First-principles data

am-InGaZnO4 with a surface OH concentration of 6.9 per nm², surface Ga atom (bonded to 3 O, and to F of the adsorbate; 1.3 Å below the adsorbate-free surface's top heavy atom) beside reacted F2 (split into F (on Ga and Zn) and F (on Ga)), coverage 0.86 per nm² by r2SCAN ΔSCF on r2SCAN+rVV10 geometries (remark: its lab check passed, but had no case like this; one small patch, and a learned potential made the glass; the surface is metastable, as it has a lower form; its calibration, in a metal, may not carry over; other products may be lower) -> BE(Ga 2p3/2) relative to E_vac of the surface prior to adsorption (single-line experimental calibration) 1122.51 eV
bare GaN(10-10), surface Ga atom (bonded to 3 N, and to F of the adsorbate; level with the adsorbate-free surface's top heavy atom) beside reacted HF (split into F (on Ga) and H (on N)), coverage 1.01 per nm² by HSE06 ΔSCF on r2SCAN+rVV10 geometries (remark: its lab check passed, but had no case like this; its calibration, in a metal, may not carry over; other products may be lower) -> BE(Ga 2p3/2) relative to E_vac of the surface prior to adsorption (single-line experimental calibration) 1121.97 eV